First-principles data

r2SCAN meta-GGA predicts that C on O's site next to interstitial H in β-Ga2O3 (C2/m) (in its lowest form at each charge) (remark: its two charges lie on unlike sites or axes; not checked against measurements) has a (+3/+1) CTL above the VBM of 1.39 eV, a pressure coefficient of ε(+3/+1) − EV of 2 meV/GPa and a linear pressure coefficient of E_CBM − ε(+3/+1) of 43 meV/GPa.
HSE06 hybrid DFT predicts that oxygen-site phosphorus (P(O)) in alpha-quartz silicon(IV) oxide (most stable geometry for each charge state) (remark: the spin is unsure; not checked against measurements) has a (+1/0) CTL above the VBM of 2.23 eV, a pressure coefficient of ε(+1/0) − EV of 16 meV/GPa and a linear pressure coefficient of E_CBM − ε(+1/0) of 89 meV/GPa.
DD-r2SCAN predicts that vanadium (V, which isn't a vacancy) on Ga's site in InGaZnO4 (P2/m) (with its cations ordered, in its lowest form at each charge) (remark: not checked against measurements) has a (+2/+1) CTL above the VBM of 1.78 eV, a pressure coefficient of ε(+2/+1) − EV of -18 meV/GPa and a linear pressure coefficient of E_CBM − ε(+2/+1) of 41 meV/GPa.
r2SCAN with HSE06 band edges predicts that phosphorus at an interstitial site (Pᵢ) in zirconium(IV) oxide (No. 29) (remark: a lower state may be missing; the host's gap may be too narrow) has a (+3/+1) CTL above the VBM of 3.51 eV and a (+3/+1) CTL below the CBM of 1.99 eV.
r2SCAN+rVV10 with HSE06 band edges + a hydrogenic model with r2SCAN's band mass gives aluminum at an interstitial site (Alᵢ) in 2H-tungsten(IV) selenide (remark: a lower state may be missing) a (+1/0) CTL above the VBM of 1.45 eV and a (+1/0) CTL below the CBM of 0.06 eV.
HSE06 + a hydrogenic model with r2SCAN's band mass gives gold at an interstitial site (Auᵢ) in zinc-blende indium monophosphide (remark: a lower state may be missing; spin-orbit coupling matters here, and is left out; less sure for a partly filled d or f shell; this method missed its lab check) a (+1/0) CTL above the VBM of 1.42 eV and a (+1/0) CTL below the CBM of 0.00 eV.
DD-RSH-CAM gives aluminum-site potassium (K(Al)) in wurtzite aluminium nitride a (-1/-2) CTL above the VBM of 2.83 eV and a (-1/-2) CTL below the CBM of 3.56 eV.
HSE06 hybrid DFT gives sulfur-site boron (B(S)) in zinc-blende cadmium monosulfide (No. 216) a (+3/+1) CTL above the VBM of 1.45 eV, a (+3/+1) CTL below the CBM of 0.66 eV, a (+1/-1) CTL above the VBM of 1.86 eV and a (+1/-1) CTL below the CBM of 0.25 eV.
DD-r2SCAN predicts that a vacancy of O next to a vacancy of O in HfO2 (Pca21) (in its lowest form at each charge) (remark: its two charges lie on unlike sites or axes; not checked against measurements) has a (0/-2) CTL above the VBM of 5.66 eV, a pressure coefficient of ε(0/-2) − EV of 13 meV/GPa and a linear pressure coefficient of E_CBM − ε(0/-2) of -1 meV/GPa.
DD-PBE0 on r2SCAN geometries gives an interstitial Zn atom in organosilicate glass (SiCOH) with CH3:Si = 1:1 (energetically preferred site of each cell, arithmetic mean over cells) (remark: not checked against measurements; the glass is a bond-switching model) a (+2/0) CTL above the VBM of 4.15 eV.
HSE06 hybrid DFT predicts that Ga on C's site in 4H-SiC (P63mc) (on the 2b site with 4 Si neighbours at a mean 1.88 Å) (remark: the host's gap may be too narrow; not checked against measurements) has a (+2/+1) CTL above the VBM of 0.59 eV, a (+2/+1) CTL below the CBM of 2.55 eV, a (+1/0) CTL above the VBM of 1.19 eV, a (+1/0) CTL below the CBM of 1.95 eV, a (0/-1) CTL above the VBM of 1.65 eV and a (0/-1) CTL below the CBM of 1.49 eV. Experimentally, SiC (4H, P63mc) has a defect level above the valence band of 290 meV (for Ga, acceptor, Hall effect) and a defect level above the valence band of 290 meV (for Ga, shallow acceptor).
HSE06 hybrid DFT gives silicon-site silver (Ag(Si)) in beta-trisilicon tetranitride (No. 176) (remark: less sure for a partly filled d or f shell; the host's gap may be too narrow) a (+1/0) CTL above the VBM of 0.14 eV, a (+1/0) CTL below the CBM of 5.62 eV, a (0/-1) CTL above the VBM of 0.94 eV, a (0/-1) CTL below the CBM of 4.83 eV, a (-1/-2) CTL above the VBM of 1.88 eV and a (-1/-2) CTL below the CBM of 3.89 eV.
HSE06 hybrid DFT gives gallium-site copper (Cu(Ga)) in zinc-blende gallium monophosphide (remark: less sure for a partly filled d or f shell; this method missed its lab check) a (0/-1) CTL above the VBM of 0.33 eV, a (0/-1) CTL below the CBM of 1.93 eV, a (-1/-2) CTL above the VBM of 0.89 eV and a (-1/-2) CTL below the CBM of 1.37 eV. Experimentally, GaP (F-43m) has a defect level above the valence band of 650 meV, or 0.65 eV (for Cu, acceptor, photoconductivity) and a defect level above the valence band of 0.53 eV (for Cu, acceptor).
r2SCAN meta-GGA gives the nitrogen vacancy (V(N)) in sinoite (disilicon dinitride oxide) (N↑ − N↓ equivalent to 1 μB at q = 0 and 0 μB at q = -1) (remark: the same atoms are lower as another defect; this method missed its lab check) a (0/-1) CTL above the VBM of 3.02 eV and a (0/-1) CTL below the CBM of 2.61 eV.
r2SCAN+rVV10 predicts that a single B atom adsorbed on a suspended 2H-WS₂ monolayer (remark: such values missed their lab check) has a (+2/+1) CTL above the VBM of -0.55 eV, a (+2/+1) CTL below the CBM of 2.52 eV and a charge-state transition energy E(+2/+1) on the absolute vacuum scale of -6.50 eV.
dielectric-dependent range-separated hybrid r2SCAN predicts that Mo on Pt's site in free-standing monolayer 1T-PtSe2 (remark: such values missed their lab check) has a (+1/0) CTL above the VBM of 0.74 eV, a (+1/0) CTL below the CBM of 1.74 eV, a charge-state transition energy E(+1/0) on the absolute vacuum scale of -5.70 eV, a (0/-1) CTL above the VBM of 1.54 eV, a (0/-1) CTL below the CBM of 0.93 eV and a charge-state transition energy E(0/-1) on the absolute vacuum scale of -4.90 eV.
HISS predicts that iridium at an interstitial site (Irᵢ) in diamond cubic elemental silicon (N↑ − N↓ equivalent to 0 μB at q = +1 and 1 μB at q = 0) (remark: the spin is unsure; this method missed its lab check) has a (+1/0) CTL above the VBM of 0.47 eV and a (+1/0) CTL below the CBM of 0.95 eV. Experimentally, Si (Fd-3m) has a defect level below the conduction band of 0.16 eV (for Ir, donor, interstitial, tentative assignment).
rev-vdW-DF2 predicts that Cl_ad on free-standing puckered single-layer GeS (remark: its spin or shape changed in this method; such values missed their lab check) has a (+1/-1) CTL above the VBM of 0.52 eV, a (+1/-1) CTL below the CBM of 1.13 eV and a charge-state transition energy E(+1/-1) on the absolute vacuum scale of -4.63 eV.
HSE06 hybrid DFT predicts that monolayer penta-PdS₂ (free-standing) containing P_S (remark: such values missed their lab check) has a (0/-1) CTL above the VBM of 1.67 eV, a (0/-1) CTL below the CBM of 0.52 eV and a charge-state transition energy E(0/-1) on the absolute vacuum scale of -4.53 eV.
dielectric-dependent range-separated hybrid r2SCAN predicts that an adatom of O on free-standing monolayer ZrNCl (β) (remark: the same atoms are lower as another defect; such values missed their lab check) has a (0/-2) CTL above the VBM of 3.27 eV, a (0/-2) CTL below the CBM of 0.61 eV and a charge-state transition energy E(0/-2) on the absolute vacuum scale of -4.70 eV.
HSE06 + a hydrogenic model with r2SCAN's band mass gives Ta on Mo's site in 3R-MoS2 (R3m) (remark: spin-orbit coupling matters here, and is left out; less sure for a partly filled d or f shell; this method missed its lab check) a (0/-1) CTL above the VBM of 0.08 eV and a (0/-1) CTL below the CBM of 1.25 eV.
DD-r2SCAN predicts that carbon at an interstitial site (Cᵢ) in germanium-I (N↑ − N↓ equivalent to 0 μB at q = 0 and 1 μB at q = -1) (remark: the spin is unsure) has a (0/-1) CTL above the VBM of 0.46 eV and a (0/-1) CTL below the CBM of 0.24 eV.
DD-RSH-CAM predicts that titanium-site gold (Au(Ti)) in anatase titanium(IV) oxide (No. 141) (remark: spin-orbit coupling matters here, and is left out; less sure for a partly filled d or f shell; a charge may not be stable) has a (-2/-3) CTL above the VBM of 3.28 eV and a (-2/-3) CTL below the CBM of 1.38 eV.
rev-vdW-DF2 predicts that Re_Mo+V_Te defect complex in free-standing 2H-MoTe₂ single layer (remark: such values missed their lab check) has a (+1/0) CTL above the VBM of 0.29 eV, a (+1/0) CTL below the CBM of 0.82 eV, a charge-state transition energy E(+1/0) on the absolute vacuum scale of -4.79 eV, a (0/-1) CTL above the VBM of 1.09 eV, a (0/-1) CTL below the CBM of 0.02 eV and a charge-state transition energy E(0/-1) on the absolute vacuum scale of -3.99 eV.
r2SCAN+rVV10 + spin-orbit coupling predicts that CH on S's site in free-standing monolayer 1T-HfS2 (remark: such values missed their lab check) has a (+2/+1) CTL above the VBM of -0.91 eV, a (+2/+1) CTL below the CBM of 2.47 eV, a charge-state transition energy E(+2/+1) on the absolute vacuum scale of -7.55 eV, a (+1/-1) CTL above the VBM of 0.36 eV, a (+1/-1) CTL below the CBM of 1.20 eV and a charge-state transition energy E(+1/-1) on the absolute vacuum scale of -6.28 eV.
HSE06 hybrid DFT predicts that germanium-site nickel (Ni(Ge)) in rhombohedral germanium(II) telluride (remark: spin-orbit coupling matters here, and is left out; less sure for a partly filled d or f shell; a charge may not be stable; this method missed its lab check) has a (0/-2) CTL above the VBM of 0.45 eV and a (0/-2) CTL below the CBM of 0.28 eV.
HSE06 hybrid DFT predicts that chromium at an interstitial site (Crᵢ) in Al7 N8 Sc1 (No. 8) (ordered phase of the alloy) (remark: a lower state may be missing; less sure for a partly filled d or f shell; the host's gap may be too narrow; this method missed its lab check) has a (+3/+2) CTL above the VBM of 2.33 eV, a (+3/+2) CTL below the CBM of 3.05 eV, a (+2/+1) CTL above the VBM of 3.27 eV, a (+2/+1) CTL below the CBM of 2.11 eV, a (+1/0) CTL above the VBM of 4.34 eV and a (+1/0) CTL below the CBM of 1.04 eV.
HSE06 hybrid DFT predicts that Pb_Sn point defect in suspended monolayer 1T-SnS₂ (remark: the defect holds the carrier little better than the perfect sheet does; a charge is only barely stable; such values missed their lab check) has a (+2/0) CTL above the VBM of 0.13 eV, a (+2/0) CTL below the CBM of 2.39 eV and a charge-state transition energy E(+2/0) on the absolute vacuum scale of -7.31 eV.
r2SCAN with HSE06 band edges + a hydrogenic model with r2SCAN's band mass predicts that lithium at an interstitial site (Liᵢ) in B1 magnesium monoxide (remark: a lower state may be missing; the host's gap may be too narrow) has a (+1/0) CTL above the VBM of 6.49 eV and a (+1/0) CTL below the CBM of 0.05 eV.
r2SCAN meta-GGA predicts that interstitial O in amorphous In-Zn-O with an In/Zn atomic ratio of 5/1 (site that forms a peroxide in charge state 0, with one O bonded to In at 2.26 and 2.33 Å and the other to Zn at 2.06 Å and In at 2.29 and 2.36 Å) (remark: a learned potential made the glass; not checked against measurements, and a related check on crystals missed; one site in one model) has a (0/-2) CTL above the VBM of 0.45 eV.
HSE06 hybrid DFT predicts that cadmium-site titanium (Ti(Cd)) in cadmoselite (cadmium(II) selenide) (remark: spin-orbit coupling matters here, and is left out; less sure for a partly filled d or f shell; this method missed its lab check) has a (+2/+1) CTL above the VBM of 0.44 eV, a (+2/+1) CTL below the CBM of 1.14 eV, a (+1/0) CTL above the VBM of 1.40 eV and a (+1/0) CTL below the CBM of 0.19 eV. As measured, CdSe (P63mc) has a defect level above the valence band of 1.69 eV (for Ti, donor (0/+), substitutional on cation site).
r2SCAN with HSE06 band edges predicts that yttrium-site indium (In(Y)) in rhombohedral yttrium oxide fluoride (No. 166) (remark: the host's gap may be too narrow; the carriers probably lie mostly on the host's atoms) has a (0/-2) CTL above the VBM of 5.00 eV and a (0/-2) CTL below the CBM of 1.63 eV.